Calculated properties

clean (110) surface of molybdenum, surface Mo atom (bonded to H and 10 Mo, and to C of the adsorbate; level with the adsorbate-free surface's top heavy atom; one of 2 alike) beside reacted SiMe2(NMe2)2 (split into C5H15N2Si (on Mo) and CH3 (on Mo)), adsorbate coverage of 0.89 per nm² | r2SCAN on r2SCAN+rVV10 geometries (remark: other products may be lower) | ground-state QTAIM charge of Mo: 0.12 e | Q_Bader of Mo (final state, incl. core-hole charge): -0.32 e